DFT results

DFT-r2SCAN run on FePS (P21/c) finished: mean sound velocity (Debye average) = 5.82 km/s, max. P-wave velocity VP over all directions = 9.17 km/s, minimum sound velocity over all directions = 4.68 km/s, polycrystalline acoustic impedance = 41.8 MRayl, κ_min (Cahill, 300 K) = 1.41 W/(m K)
r2SCAN+U run on NaCo2AuO4 (P-6m2, no. 187) finished: mean sound velocity (Debye average) = 3.52 km/s, max. P-wave velocity VP over all directions = 6.52 km/s, minimum sound velocity over all directions = 2.43 km/s, polycrystalline acoustic impedance = 49.0 MRayl, κ_min (Cahill, 300 K) = 1.23 W/(m K)
DFT-r2SCAN run on Cu2BeSiSe4 (I-4, no. 82) finished: mean sound velocity (Debye average) = 3.04 km/s, max. P-wave velocity VP over all directions = 5.34 km/s, minimum sound velocity over all directions = 2.20 km/s, polycrystalline acoustic impedance = 25.4 MRayl, κ_min (Cahill, 300 K) = 0.74 W/(m K)
DFT-r2SCAN run on BeAs (P2_1/m, no. 11) finished: mean sound velocity (Debye average) = 4.10 km/s, max. P-wave velocity VP over all directions = 6.83 km/s, minimum sound velocity over all directions = 3.11 km/s, polycrystalline acoustic impedance = 26.1 MRayl, κ_min (Cahill, 300 K) = 1.02 W/(m K)
r2SCAN+rVV10 run on marcasite FeS2 (Pnnm, no. 58) finished: mean sound velocity (Debye average) = 5.79 km/s, max. P-wave velocity VP over all directions = 9.29 km/s, minimum sound velocity over all directions = 4.65 km/s, polycrystalline acoustic impedance = 41.5 MRayl, κ_min (Cahill, 300 K) = 1.39 W/(m K)
DFT-r2SCAN run on Rb4UO5 (I4, no. 79) finished: mean sound velocity (Debye average) = 1.75 km/s, max. P-wave velocity VP over all directions = 3.15 km/s, minimum sound velocity over all directions = 1.18 km/s, polycrystalline acoustic impedance = 14.8 MRayl, κ_min (Cahill, 300 K) = 0.43 W/(m K)
DFT-r2SCAN run on Li2B2Se5 (Cmme, no. 67) finished: mean sound velocity (Debye average) = 1.34 km/s, max. P-wave velocity VP over all directions = 3.22 km/s, minimum sound velocity over all directions = 0.70 km/s, polycrystalline acoustic impedance = 9.0 MRayl, κ_min (Cahill, 300 K) = 0.34 W/(m K)
DFT-r2SCAN run on CuPaCl6 (R-3, no. 148) finished: mean sound velocity (Debye average) = 1.70 km/s, max. P-wave velocity VP over all directions = 3.53 km/s, minimum sound velocity over all directions = 1.27 km/s, polycrystalline acoustic impedance = 11.1 MRayl, κ_min (Cahill, 300 K) = 0.36 W/(m K)
r2SCAN+rVV10 run on BaGa2Te4 (I422, no. 97) finished: mean sound velocity (Debye average) = 1.93 km/s, max. P-wave velocity VP over all directions = 3.46 km/s, minimum sound velocity over all directions = 1.47 km/s, polycrystalline acoustic impedance = 16.2 MRayl, κ_min (Cahill, 300 K) = 0.33 W/(m K)
DFT-r2SCAN run on delafossite CuAlO2 (R-3m, no. 166) finished: mean sound velocity (Debye average) = 4.48 km/s, max. P-wave velocity VP over all directions = 10.79 km/s, minimum sound velocity over all directions = 2.85 km/s, polycrystalline acoustic impedance = 39.7 MRayl, κ_min (Cahill, 300 K) = 1.45 W/(m K)
r2SCAN+U run on RaBaNi2O6 (P-6m2) finished: mean sound velocity (Debye average) = 2.18 km/s, max. P-wave velocity VP over all directions = 6.19 km/s, minimum sound velocity over all directions = 1.15 km/s, polycrystalline acoustic impedance = 31.2 MRayl, κ_min (Cahill, 300 K) = 0.78 W/(m K)
DFT-r2SCAN run on YZnPS (P3m1, no. 156) finished: mean sound velocity (Debye average) = 3.54 km/s, max. P-wave velocity VP over all directions = 6.12 km/s, minimum sound velocity over all directions = 2.61 km/s, polycrystalline acoustic impedance = 23.9 MRayl, κ_min (Cahill, 300 K) = 0.79 W/(m K)
DFT-r2SCAN run on MgNb2O4 (Imm2, no. 44) finished: mean sound velocity (Debye average) = 4.98 km/s, max. P-wave velocity VP over all directions = 8.84 km/s, minimum sound velocity over all directions = 3.78 km/s, polycrystalline acoustic impedance = 44.5 MRayl, κ_min (Cahill, 300 K) = 1.43 W/(m K)
r2SCAN+rVV10 run on Ti5ZnBi3 (P6_3/mcm, no. 193) (remark: metallic, and in good metals electrons carry most of the heat) finished: mean sound velocity (Debye average) = 3.00 km/s, max. P-wave velocity VP over all directions = 5.07 km/s, minimum sound velocity over all directions = 2.58 km/s, polycrystalline acoustic impedance = 43.3 MRayl, κ_min (Cahill, 300 K) = 0.74 W/(m K)
r2SCAN+rVV10 run on Ge2TeSe (R3m) finished: mean sound velocity (Debye average) = 1.93 km/s, max. P-wave velocity VP over all directions = 4.46 km/s, minimum sound velocity over all directions = 1.33 km/s, polycrystalline acoustic impedance = 18.1 MRayl, κ_min (Cahill, 300 K) = 0.44 W/(m K)
DFT-r2SCAN run on TiSnO4 (Cmm2) finished: mean sound velocity (Debye average) = 4.62 km/s, max. P-wave velocity VP over all directions = 8.96 km/s, minimum sound velocity over all directions = 2.76 km/s, polycrystalline acoustic impedance = 43.0 MRayl, κ_min (Cahill, 300 K) = 1.37 W/(m K)